Computed values

the study of adsorption in HSE06 (starting from r²SCAN's structures) gives the (10-10) facet of Sm3AgSiS7 in P63 (remark: at this coverage) an adsorption energy of H by HSE06 of 1.03 eV.

the study of adsorption in HSE06 (starting from r²SCAN's structures) gives the (3 1 0) facet of InGa2N3 in Cmc21 an adsorption energy of H by HSE06 of -1.37 eV.

the study of adsorption in HSE06 (starting from r²SCAN's structures) gives the (1 1 0) facet of Cu2C3S3 in P-1 an adsorption energy of H by HSE06 of -0.362 eV.

the study of adsorption in HSE06 (starting from r²SCAN's structures) gives the (111) surface of Na2Sr6Ni in Fm-3m an adsorption energy of H by HSE06 of -0.74 eV, an adsorption energy of CO by HSE06 of -1.175 eV and an adsorption energy of H less that of CO by HSE06 of 0.44 eV.

the study of adsorption in HSE06 (starting from r²SCAN's structures) gives the (0 1 0) facet of InVO4-V an adsorption energy of H by HSE06 of -1.05 eV.

the study of adsorption in HSE06 (starting from r²SCAN's structures) predicts that the (1 1 0) facet of Ti2CN in P4/mmm has an adsorption energy of H by HSE06 of 0.08 eV, an adsorption energy of N by HSE06 of 0.23 eV and an adsorption energy of H less that of N by HSE06 of -0.145 eV.

the study of adsorption in HSE06 (starting from r²SCAN's structures) gives the (1 0 3) facet of SrRh2As2 in I4/mmm an adsorption energy of H by HSE06 of -0.19 eV, an adsorption energy of CO by HSE06 of -1.366 eV and an adsorption energy of H less that of CO by HSE06 of 1.17 eV.

the study of adsorption in HSE06 (starting from r²SCAN's structures) gives the (1 0 2) facet of ordered Mg0.25Zn0.75Se in I-42m an adsorption energy of H by HSE06 of 1.93 eV.